DFT results

## α-cristobalite SiO2(101) with a single-silanol density of 4.9 nm⁻², band of the Si-O stretch of OH bonded to Si (mixed with the motion of the slab's own bonds; the lower in wavenumber of 2 such; one mode per cell) at the reacting site before the step O-HfCl3* + H2O → O-HfCl2(OH)* + HCl (earlier: HfCl4 binds at O-H and loses Cl as HCl), 1.6 nm² cell
r2SCAN+rVV10 results
remark: such values missed their lab check in r2SCAN+rVV10
harmonic wavenumber: 929 cm-1
harmonic wavenumber with D in place of H: 908 cm-1